DFT results

Cd4Zn3S7 (space group Imm2), P substituting for S (site 4 of 7), 1 in 14 by AM05 (remark: doubtful: it includes the strain energy of another functional's geometry) => ΔE_sub 2.36 eV
triclinic Ag3In2Sb2 (space group P-1) by r²SCAN (remark: doubtful: the cells may differ in a second way, such as a distortion that only some of them made, so their differences needn't come from the stated change) => unit-cell edge length a 4.636 angstrom, b 6.599 angstrom, cell length c 6.654 angstrom, ρ_calc 7.821 g/cm^3
(110) orthorhombic Rb2PdCl3I surface (space group Amm2), film thickness 8.2 Å by GGA-PBEsol => specific surface energy 0.17 J m-2
Ca3Ga2O6 (space group I4/mmm), (101) surface, 11.1 Å film by LDA (remark: doubtful: it includes the strain energy of another functional's geometry) => specific surface energy 0.99 J m-2
monoclinic ScFe5Ga7 (space group Cm), neutral scandium antisite on the gallium site (Sc_Ga) (next to 5 Fe, 5 Ga and 2 Sc), 26-atom simulation cell by GGA-PBEsol => density of states N(E) averaged over approximately EF ± 0.4 eV 0.625 states/eV per atom, spin polarization around the Fermi energy -16.46 %, net spin magnetisation per cell 15.46 μ_B, largest on-site spin moment 2.109 μ_B
monoclinic ordered Hg0.5Zn0.5S0.5Se0.5 (space group Cm), chlorine substitutional on sulfur (Cl_S) (next to 1 Hg and 3 Zn), site fraction 1/9 by PET-OMat-S (machine-learned potential) => ΔE_sub -0.39 eV
tetragonal Pb4CdS5 (space group I4/m) by TM (remark: doubtful: it includes the strain energy of another functional's geometry) => heat of formation -0.59 eV per atom
hexagonal Pd2Bi (space group P-62m) by HSE => theoretical E_gap 0.00 eV; vs expt.: Pd2Bi (B8_1, P63/mmc): band gap 0 eV (a metal, no gap)